Simulation summary

formula & space group & case & method & result \\
\hline
Hf3SnSi2Ge2O16 & Pmm2, orthorhombic & - & HSEsol & calculated VBM–CBM gap 3.2 eV \\
ordered Ge1.5Si1.5N4 & C2, monoclinic & Al_Si defect (site 1 of 2), 1 out of 6 & PBEsol & net μ_spin per cell 1 μ_B; maximum atom-resolved spin moment 0.116 μ_B \\
Ti4AlC2As & P-6m2 & neutral Al-on-As antisite, 32-atom cell & r²SCAN & average outward breathing displacement of the defect's nearest neighbours 0.068 Å; largest host-atom relaxation distance 0.081 Å \\
ordered InSe0.75S0.25 & C2/m, monoclinic & nanosheet, 1 ML & PBEsol+D3 & cleaving energy 0.4 J/m^2 \\